Calculated properties

Q: What does r2SCAN meta-GGA give for an O atom (bonded to 2 In and 1 Ga; to 2 In, 1 Ga and 1 Zn without the defect; 3.74 Å from the defect) at interstitial H (charge +1; as a hydroxyl; nearest metals Ga at 2.3 Å, Ga at 2.4 Å, Ga at 2.6 Å, Zn at 2.7 Å and In at 2.7 Å) in amorphous oxide with a metal composition of In:Ga:Zn = 2:2:1 (remark: such values missed their lab check; a learned potential made the glass; the sign means little, as η is near 1)?
A: The ¹⁷O quadrupole coupling constant (C_Q) is -4.34 MHz and the η (EFG) is 0.94.

Task: estimate the r2SCAN+rVV10 result for wurtzite-type AlN with strontium substituted on 12.5% and zirconium on 12.5% of the cation sites (stress-free, one quasi-random Al36Sr6Zr6N48 cell, single domain) (remark: not checked against measurements).
Answer: e33 piezoelectric coefficient 1.38 C/m², e31 piezoelectric coefficient -0.61 C/m², e15 piezoelectric coefficient -0.35 C/m² and effective piezoelectric stress coefficient e$_{31}$,f of a clamped film -1.18 C/m²

Task: estimate the PBEsol + Boltzmann transport with a constant mean free path result for YPtGe [Pnma, orthorhombic] (r2SCAN structure, axes b < a < c) (remark: the same calculation in r2SCAN missed its lab check; a component's sign depends on the scattering that is assumed; so anisotropic that a polycrystal's value can lie far from the mean).
Answer: low-field Hall coefficient R$_{0}$ for H ∥ a at T = 295 K 4.34 ×10⁻¹⁰ m³/C, initial slope dρ_H/dB of the ordinary Hall resistivity for B ∥ b at 295 K (negative if electron-like) -0.876 ×10⁻¹⁰ m³/C, ordinary Hall coefficient R$_{0}$ in the low-field limit (T = 295 K, H ∥ c, negative for electrons) 2.43 ×10⁻¹⁰ m³/C and directional mean of the ordinary Hall coefficient for ω$_{cτ}$ ≪ 1 at 295 K (R$_{H}$ < 0 for electrons) 1.97 ×10⁻¹⁰ m³/C

Q: What does B2GP-PLYP-D3(BJ)//ωB97X-D3(BJ) give for gaseous WCl5(OH2) (name: aquapentachlorotungsten) (remark: not checked against measurements; a structure keeps a stray imaginary mode)?
A: The adiabatic IE is 7.97 eV.

Q: What does B3LYP-D4/C-PCM give for the aqueous cleavage of the Si-Cl bond of Si(OSiH3)3-Cl (a cluster model of SiO2 with leftover Cl) by F⁻ (3 further explicit waters, etchant at 1 mol/L, associative path) (remark: this method missed its lab check; rough, as its top isn't a saddle)?
A: The G(top) − G(bottom) at 25 °C for the two points that set the ωB97M-V barrier is 40.6 kJ/mol.

Q: What does r2SCAN+rVV10 give for the reaction WF6 → WF5* + F* on bare molybdenum(110) (1.12 nm² cell)?
A: The partial charge of the reacting Mo atom at the transition state from Bader analysis is 0.30 e, the partial charge of the reacting W atom at the transition state from Bader analysis is 2.21 e and the partial charge of the reacting F atom at the transition state from Bader analysis is -0.73 e.

Q: What does transition-state theory on rev-vdW-DF2//r2SCAN+rVV10 (no better than guessing on published processes) give for the initial uptake of tricarbonyl(trimethylenemethane)ruthenium after the inhibitor (dimethylamino)trimethylsilane (100 Pa; a full layer wherever it stays) on amorphous Si$_{3}$N$_{4}$ film surface (4.3 NH$_{2}$/nm² and 4.3 NH/nm²) against amorphous SiO$_{2}$ film surface (4.1 OH/nm²) (precursor at 10 Pa) (remark: this method missed its lab check on sticking probabilities; first steps on ideal surfaces, not a film's selectivity; one patch of a glass that a learned potential made; the limits are for a further step that takes 1 s or no time; the reference surface relaxed to a lower form; the slab has a lower form; this approach missed its lab check on selectivity; uptake on SiO2 is rough)?
A: The log₁₀ of uptake rate on Si$_{3}$N$_{4}$ over SiO$_{2}$ (lower limit, 150 °C) is 21.5, the log₁₀ of uptake rate on Si$_{3}$N$_{4}$ over SiO$_{2}$ (lower limit, 250 °C) is 16.3, the log10 of the Si$_{3}$N$_{4}$/SiO$_{2}$ uptake rate ratio, upper limit, at 150 °C is 31.9 and the log10 of the Si$_{3}$N$_{4}$/SiO$_{2}$ uptake rate ratio, upper limit, at 250 °C is 27.3.

Task: estimate the harmonic transition-state theory on r2SCAN+rVV10//rev-vdW-DF2 result for dissociation of adsorbed CH$_{3}$CH$_{2}$CH$_{2}$ into CH$_{3}$CH$_{2}$CH* and H* on Si-terminated TaSi$_{2}$(10-12) (remark: the same calculation in rev-vdW-DF2 missed its lab check on barriers).
Answer: log10(k$_{f}$/s⁻¹) at 200 °C 4.8, log10(k$_{f}$/s⁻¹) at 300 °C 6.2, log10(k$_{f}$/s⁻¹) at 400 °C 7.2 and base-10 logarithm of the per-site reverse rate constant in s⁻¹ at 300 °C and unit coverages 7.1